According to r²SCAN, Nb2CAs MAX phase in P63/mmc has an average self-force constant of Nb of 236 N/m, an average self-force constant of C of 217 N/m and an average self-force constant of As of 192 N/m.

According to r²SCAN, Ca3BiO6 in R-3 has an average self-force constant of Ca of 112 N/m, an average self-force constant of Bi of 295 N/m and an average self-force constant of O of 131 N/m.

At the r²SCAN level, Rb2YPuO6 in Fm-3m, No. 225 shows an average self-force constant of Rb of 58 N/m, an average self-force constant of Y of 182 N/m, an average self-force constant of Pu of 772 N/m and an average self-force constant of O of 140 N/m.

At the r²SCAN level, Ca2SiF8 in C2/m, No. 12 shows an average self-force constant of Ca of 143 N/m, an average self-force constant of Si of 625 N/m and an average self-force constant of F of 162 N/m.

According to r2SCAN+rVV10, Ag2CdSiTe3Se in Cm has an average self-force constant of Ag of 55 N/m, an average self-force constant of Cd of 67 N/m, an average self-force constant of Si of 183 N/m, an average self-force constant of Te of 118 N/m and an average self-force constant of Se of 124 N/m.

At the r²SCAN level, TmPdSn in P-62m shows an average self-force constant of Tm of 91 N/m, an average self-force constant of Pd of 97 N/m and an average self-force constant of Sn of 125 N/m.

According to r2SCAN+U, DyCrTeO6 in P-31c, No. 163 has an average self-force constant of Dy of 184 N/m, an average self-force constant of Cr of 402 N/m, an average self-force constant of Te of 754 N/m and an average self-force constant of O of 239 N/m.

According to r²SCAN, La3InO6 in Cmc21, No. 36 has an average self-force constant of La of 194 N/m, an average self-force constant of In of 290 N/m and an average self-force constant of O of 135 N/m.

According to r²SCAN, LaHfNbO6 in P-31c, No. 163 has an average self-force constant of La of 136 N/m, an average self-force constant of Hf of 381 N/m, an average self-force constant of Nb of 456 N/m and an average self-force constant of O of 196 N/m.

According to r²SCAN, SrRh2As2 in I4/mmm has an average self-force constant of Sr of 51 N/m, an average self-force constant of Rh of 172 N/m and an average self-force constant of As of 142 N/m.

At the r2SCAN+rVV10 level, BeCdSn2As4 in I-42m shows an average self-force constant of Be of 118 N/m, an average self-force constant of Cd of 102 N/m, an average self-force constant of Sn of 164 N/m and an average self-force constant of As of 155 N/m.

At the r2SCAN+U level, Cu2InCrO4 in P-3m1, No. 164 shows an average self-force constant of Cu of 173 N/m, an average self-force constant of In of 323 N/m, an average self-force constant of Cr of 294 N/m and an average self-force constant of O of 237 N/m.

At the r2SCAN+U level, Sr2NbVO6 in I4/m, No. 87 shows an average self-force constant of Sr of 97 N/m, an average self-force constant of Nb of 480 N/m, an average self-force constant of V of 319 N/m and an average self-force constant of O of 189 N/m.

At the r²SCAN level, SrPdAsO6 in P312, No. 149 shows an average self-force constant of Sr of 87 N/m, an average self-force constant of Pd of 603 N/m, an average self-force constant of As of 386 N/m and an average self-force constant of O of 222 N/m.

At the r2SCAN+U level, Bi2NiAlO6 in R3 shows an average self-force constant of Bi of 196 N/m, an average self-force constant of Ni of 194 N/m, an average self-force constant of Al of 259 N/m and an average self-force constant of O of 164 N/m.

At the r²SCAN level, SmAlO3 perovskite shows an average self-force constant of Sm of 226 N/m, an average self-force constant of Al of 328 N/m and an average self-force constant of O of 226 N/m.

According to r²SCAN, Ti2Ni2AlSb in I-42d, No. 122 has an average self-force constant of Ti of 165 N/m, an average self-force constant of Ni of 169 N/m, an average self-force constant of Al of 147 N/m and an average self-force constant of Sb of 204 N/m.

At the r²SCAN level, L21 Au2ZrIn shows an average self-force constant of Au of 64 N/m, an average self-force constant of Zr of 109 N/m and an average self-force constant of In of 93 N/m.

According to r²SCAN, Ag2FeGeS4 in I-4, No. 82 has an average self-force constant of Ag of 45 N/m, an average self-force constant of Fe of 131 N/m, an average self-force constant of Ge of 231 N/m and an average self-force constant of S of 137 N/m.

At the r²SCAN level, LaNiIO6 in P312, No. 149 shows an average self-force constant of La of 153 N/m, an average self-force constant of Ni of 219 N/m, an average self-force constant of I of 854 N/m and an average self-force constant of O of 215 N/m.

According to r²SCAN, Li4Ca(BO3)2 in Pnnm has an average self-force constant of Li of 79 N/m, an average self-force constant of Ca of 152 N/m, an average self-force constant of B of 624 N/m and an average self-force constant of O of 307 N/m.

According to r2SCAN+U, Ba4Mn2O7 in Cmce has an average self-force constant of Ba of 111 N/m, an average self-force constant of Mn of 308 N/m and an average self-force constant of O of 128 N/m.

At the r²SCAN level, Tb2OS2 in P21/c shows an average self-force constant of Tb of 173 N/m, an average self-force constant of O of 170 N/m and an average self-force constant of S of 111 N/m.

At the r²SCAN level, Ca3GaN3 in Cmcm, No. 63 shows an average self-force constant of Ca of 125 N/m, an average self-force constant of Ga of 260 N/m and an average self-force constant of N of 164 N/m.

According to r²SCAN, LaPtAl in Pnma has an average self-force constant of La of 101 N/m, an average self-force constant of Pt of 87 N/m and an average self-force constant of Al of 91 N/m.

At the r²SCAN level, Y2O2(CN2) in P-3m1 shows an average self-force constant of Y of 243 N/m, an average self-force constant of C of 871 N/m, an average self-force constant of O of 194 N/m and an average self-force constant of N of 490 N/m.

At the r²SCAN level, Fe2HfGe in Fm-3m shows an average self-force constant of Fe of 200 N/m, an average self-force constant of Hf of 282 N/m and an average self-force constant of Ge of 163 N/m.

According to r²SCAN, Cs2MgH4 in I4/mmm, No. 139 has an average self-force constant of Cs of 39 N/m, an average self-force constant of Mg of 88 N/m and an average self-force constant of H of 37 N/m.

According to r2SCAN+U, Ca4CoO6 in R-3c, No. 167 has an average self-force constant of Ca of 143 N/m, an average self-force constant of Co of 479 N/m and an average self-force constant of O of 162 N/m.

At the r2SCAN+rVV10 level, Hg2BeTe3 in Cmc21, No. 36 shows an average self-force constant of Hg of 64 N/m, an average self-force constant of Be of 94 N/m and an average self-force constant of Te of 116 N/m.

According to r²SCAN, YAgS2 in P3m1, No. 156 has an average self-force constant of Ag of 38 N/m, an average self-force constant of Y of 126 N/m and an average self-force constant of S of 110 N/m.

According to r²SCAN, Y2O2(CO3) in Cmcm, No. 63 has an average self-force constant of Y of 219 N/m, an average self-force constant of C of 914 N/m and an average self-force constant of O of 312 N/m.